{"compound": "H interstitial close to the Si(110)/SiO2 interface", "system": "0.2 Å into Si from interface 1, 1 Si bonds at q = +1, 1 Si bonds at q = -1", "method": "r2SCAN meta-GGA", "remark": "one site in one model; a metastable level in HSE06; its depth differs with its charge; the same calculation in HSE06 missed its lab check", "E(0/-1) − EV, with EV of Si [eV]": 0.37}